First-principles data

ZrNi4Pt (#216) was studied in r²SCAN, where its magnetic moment at the Zr site equals -0.09 μ_B, its magnetic moment at the Ni site equals 0.38 μ_B and its magnetic moment at the Pt site equals 0.13 μ_B.

C21H13ClO (#2) was studied in r2SCAN+rVV10, where its electron mass in a direction 16° away from the perpendicular to the b–c plane equals 1.7 mₑ, its conduction-band effective mass at 14° to the b direction equals 3.0 mₑ and its m_e* at 8° from the ab-plane normal equals 9.9 mₑ.